Formula, Space group, System, Functional, Remark, Result
hexagonal ZnTe, P63mc, "substitutional Cl on the Te site, 1 in 18", PBEsol, -, lattice constant a 4.291 Å; lattice constant c 7.000 Å; mean distance from the doped site to its 4 nearest neighbours 2.621 Å; change in volume per atom -0.020 %
daubréelite (FeCr2S4), -, "neutral vacant Fe site, 28-atom cell, from the pure elements", MACE-MPA-0 (machine-learned potential), -, defect formation energy 0.1 eV
NiAg3, Pm-3m, "(111) surface, 4.5 Å film", PBEsol, -, surface energy 1.2 J/m²
europium silver antimonide (EuAg4Sb2), R-3m, -, PBE, -, largest spin moment on one atom 6.564 μB
barium strontium silicide (BaSrSi4), I-4m2, "neutral vacant Sr site, 30-atom cell", vdW-DF2, -, density of states within about 0.4 eV of the Fermi level 0.373 states/eV per atom
BiSbTe3, Cm, "freestanding sheet, 2 layers", PBE+D3(BJ), -, cleavage energy 0.5 J/m²
hafnium titanium carbide (HfTiC2), P4/mmm, -, WC, -, density of states within about 0.2 eV of the Fermi level 0.152 states/eV per atom; mean Fermi velocity 5.257 10⁵ m/s
In3Al2As2Sb3, R3m, -, PET-MAD-S 1.6 (machine-learned potential), without LO-TO splitting, top optical phonon 359 cm⁻¹